First-principles data

With r2SCAN+rVV10, we obtain for the reaction Si-Si + H2O → Si-OH + H-Si of one molecule with one Si-Si bond in hydrogenated amorphous silicon, with 10% H (modelled as H12Si108) (at one 2.43 Å bond picked for a low transition state and for a low product, with the attacked Si bonded to 4 Si, and the leaving Si to 4 Si at angles of 62°, 91° and 119° to the bond) (remark: this method missed its lab check on reaction energies; a learned potential made the glass; some cells of the glass have a lower form) a G(products) − G(reactants) at 25 °C with each gas at 1 bar of -1.44 eV, a G(products) − G(reactants) at 400 °C with each gas at 1 bar of -0.85 eV and a G(products) − G(reactants) at 900 °C with each gas at 1 bar of -0.11 eV.
Calculations on an F atom (in F5W; bonded to W, and to Ga of the surface) of the adsorbed product of the step O-H* + WF6 → O-WF5* + HF on a-InGaZnO4 functionalized with OH at 6.9 groups/nm² (adsorbed at an areal density of 0.86/nm²) with r2SCAN ΔSCF on r2SCAN+rVV10 geometries (remark: not checked against measurements; one small patch, and a learned potential made the glass; the surface is metastable, as it has a lower form; the product may have lower forms) yield an EB(F 1s) − EB(F 1s, F bonded to W in WF6 gas) of -2.93 eV, an initial-state contribution to the F 1s core-level shift relative to F bonded to W in gas-phase WF6 of -1.80 eV and a final-state relaxation contribution to the F 1s chemical shift from fluorine bonded to tungsten in the free WF6 molecule of -1.13 eV.
With r2SCAN ΔSCF on r2SCAN+rVV10 geometries, we obtain for a surface Al atom (bonded to 6 Ni and 2 Al, and to O of the adsorbate; 0.2 Å above the adsorbate-free surface's top heavy atom) beside intact adsorbed MeOH on bare NiAl(110) (coverage 1.08 per nm²) (remark: its lab check passed, but had no case like this; its calibration, in a metal, may not carry over) an EB(Al 2p3/2) (EF = 0, calibrated to one experimental line) of 72.84 eV.
Calculations on the gas-phase reaction Ru(EtCp)Et(CO)2 + NH3 → Ru(EtCp)(NH2)(CO)2 + C2H6 with r2SCAN-D4//PBE0-D3(BJ) (remark: not checked against measurements) yield a molar enthalpy of reaction, Δ_rH_m, at 298 K of 8.0 kJ/mol.
With r2SCAN, we obtain for an ordered alloy with Be on 1 of 8 Ga sites in GaAs (F-43m) (neutral Ga7BeAs8 cell of symmetry F-43m, in shear on (111) along [11-2], other stresses relaxed) a true shear stress at a shear strain of 21% of 5.18 GPa, a true shear stress at a shear strain of 24.5% of 5.67 GPa, a true shear stress at a shear strain of 28% of 6.06 GPa, a true shear stress at a shear strain of 31.5% of 6.37 GPa, a true shear stress at a shear strain of 35% of 6.60 GPa and a true shear stress at a shear strain of 38.5% of 6.70 GPa.
With TASK, we obtain for interstitial H near the interface of SiO2 on 4H-SiC(1-100) (2.9 Å into the 4H-SiC from interface 1, bonded to 1 C + 1 Si at charge +1, bonded to 3 Si at charge -1) (remark: one site in one model; a metastable level in HSE06; its depth differs with its charge; the same calculation in HSE06 missed its lab check) a Fermi level above the 4H-SiC VBM at which charge states 0 and -1 have equal formation energy of 0.97 eV.
Calculations on H_i in a-Ga-Zn-O (Ga:Zn = 5:1) (174-atom cell, configuration 6) with DD-PBE0 + transition-state theory with r2SCAN prefactors (remark: a learned potential made the glass; the activation energy is too high, to judge by measurements) yield an Ea of defect diffusion in charge state +1, 100–400 °C of 1.96 eV and a log D0 (base 10, D0 in cm²/s) from the Arrhenius relation D = D0 exp(-Ea/kT), q = +1, 100 to 400 °C of 0.0.
Calculations on the reaction N-H* + HfI4 → N-HfI3* + HI on β-Si3N4(0001) with 6.0 OH and 6.0 NH per nm² (1.50 nm² cell) with optB88-vdW//r2SCAN+rVV10 (remark: not checked against measurements; other bonds change too; the slab has a lower form) yield an energy change of reaction from isolated reactants to adsorbed products of -0.11 eV, an energy of the separated products relative to the separated reactants of 0.30 eV and a product desorption energy of 0.41 eV.